Simulation summary

* hexagonal Mn5Si3 in P63/mcm: r2SCAN meta-GGA bulk modulus 147 GPa